| Crystal | System | Method | Remark | ΔE_mix vs. isostructural 2D GeP and 2D SiP [meV atom⁻¹] |
|---|---|---|---|---|
| SiGe5P6 | sheet | DFT-PBEsol | doubtful: it includes the strain energy of another functional's geometry | 1.242 |